Calculated properties

Formula	Symmetry	Theory	Remark	ω_max(Γ) [cm⁻¹]
ordered InSeBr₀.₅I₀.₅	Cm	rVV10	doubtful: it relaxed to a cell whose proportions differ from the given one's by over 8%; without LO-TO splitting	222